First-principles data

Task: estimate the r2SCAN with a full core hole result for an O atom (neighbours Zn at 1.84 Å (which has 3 O), Ga at 1.86 Å (4 O), Zn at 1.90 Å (4 O); 3.05 Å from the defect) at an O vacancy (charge +2; the missing O was bonded to 2 Ga and 1 Zn; nearest metals Zn at 2.8 Å, Ga at 3.0 Å, Ga at 3.1 Å, Ga at 3.1 Å and Zn at 3.1 Å) in low-density amorphous InGaZnO₄ (5.24 g/cm³) (1 eV broadening applied, energy calibrant: measured ZnO peak) (remark: such values missed their lab check; a learned potential made the glass; includes a lasting rearrangement of the glass).
Answer: onset energy of the oxygen K-edge NEXAFS spectrum at the 0.25 Mb level 532.18 eV, spectral centroid Ec of the oxygen K-edge absorption in the range 528 to 548 eV 538.70 eV, position of the 1st of 3 absorption peaks at the O K edge 535.1 eV, E_peak (O K-edge XAS, 2nd of 3 peaks) 539.6 eV and O K-edge absorption peak energy (3rd of 3 peaks) 543.9 eV